Calculations on a neutral Ca vacancy in CaSnAs2O8 in C2/m (48-atom cell) with HSE yield a theoretical largest energy gap near the Fermi level of 2.452 eV, a theoretical gap between the highest occupied and lowest unoccupied levels of 1.914 eV, a net spin magnetisation per cell of 2 μ_B and a largest local magnetic moment (spin contribution) of 0.733 μ_B.
Calculations on Ti substituting for V in Ca3VN3 in Cmcm (1 in 4) with r²SCAN yield a net spin magnetisation per cell of 1 μ_B and a largest local magnetic moment (spin contribution) of 0.332 μ_B.
Calculations on Nb at the Sb position (Nb_Sb) (site 1 of 2) in Y8Sb3Te4 in C2/m, monoclinic (1 in 6) with GGA-PBEsol (remark: doubtful: the average over energy may be far from the value at the Fermi level itself, and can even change the other way) yield a density of states N(E) averaged over approximately EF ± 0.4 eV of 0.553 states/eV per atom.
With MS1, we obtain for Sc8CN3S3 in R-3m, rhombohedral a density of states N(E) averaged over approximately EF ± 0.4 eV of 0.332 states/eV per atom.
Calculations on Al6MnSi2 in P-62m, hexagonal with BEEF-vdW yield a theoretical band gap of 0.00 eV.
Calculations on Au5ScY4 in P4/mmm, tetragonal with HSE yield a density of states N(E) averaged over approximately EF ± 0.2 eV of 0.476 states/eV per atom.
With r²SCAN+rVV10, we obtain for CoFeTaTi(110) in F-43m, cubic (6.3 Å film) (remark: doubtful) a density of states N(E) averaged over approximately EF ± 0.2 eV of 0.730 states/eV per atom, a spin polarization near EF of -11.87 % and a largest local magnetic moment (spin contribution) of 1.657 μ_B.
With PET-MAD-S 1.6 (machine-learned potential), we obtain for Al3Ru2(101) in I4/mmm, tetragonal (6.0 Å film) an E_surf of 2.70 J/m².
With GGA-PBEsol, we obtain for the (010) surface of BaNiF4 in Cmc21 (7.2 Å film) an ionisation energy of 5.69 eV.
Calculations on sodium yttrium chloride in R-3, rhombohedral with PET-MAD-S 1.6+D3(BJ) (machine-learned potential) yield an arithmetic mean of the Voigt and Reuss shear moduli of 9.68 GPa, an E_VRH of 25.54 GPa, an elastic modulus C11 of 30.52 GPa, an elastic modulus C12 of 14.98 GPa, an elastic modulus C13 of 21.47 GPa and an elastic modulus C33 of 42.82 GPa.
Calculations on a neutral Al-on-Co antisite defect (Al_Co) in AlCo2Ge in P4/mmm, tetragonal (32-atom cell) with GGA-PBEsol yield a density of states N(E) averaged over approximately EF ± 0.4 eV of 0.595 states/eV per atom.
Calculations on Al substituting for Ga in CuGaGe in F-43m (1 in 8) with DFT-LDA yield a density of states N(E) averaged over approximately EF ± 0.4 eV of 0.324 states/eV per atom.